Simulation summary

4H-SiC, arsenic atom occupying a silicon lattice site next to a beryllium atom occupying a silicon lattice site, 4H polytype, charge 0, spin 1/2, on the hexagonal site of Si and the quasi-cubic site of Si, about C1 symmetry, nucleus: As with 4 C at 1.89 to 1.94 Å, part of the defect, 4.51 Å from the atom with the most spin; r2SCAN on HSE06 geometries (remark: the isotropic part lacks core polarization; in a test radical the isotropic part was over 25% off the all-electron value); A_iso(⁷⁵As): -0.06 MHz; ⁷⁵As anisotropic HFCC (A∥ − A_iso)/2: 1.29 MHz
zinc-blende GaAs [No. 216], boron atom occupying a gallium lattice site next to a gallium antisite on the arsenic site, charge -1, spin 1/2, about Cs symmetry, nucleus: As with 4 Ga at 2.45 to 2.46 Å, 4.1 Å from the atom with the most spin, mean of 2 alike; DFT-HSE06 (remark: the isotropic part lacks core polarization; in a test radical the isotropic part was over 25% off the all-electron value); A_iso(⁷⁵As): 13.2 MHz; ⁷⁵As anisotropic HFCC (A∥ − A_iso)/2: 6.92 MHz
hexagonal GaN, arsenic atom occupying a nitrogen lattice site next to a lithium atom occupying a gallium lattice site, charge +1, spin 1/2, about C1 symmetry, nucleus: As with 1 N at 2.01 Å, 1 Li at 2.32 Å and 2 Ga at 2.41 to 2.46 Å, part of the defect and with the most spin; DD-PBE0 on HSE06 geometries (remark: a lower, rearranged state exists; the isotropic part lacks core polarization); A_iso(⁷⁵As): 255 MHz; ⁷⁵As anisotropic HFCC (A∥ − A_iso)/2: 157 MHz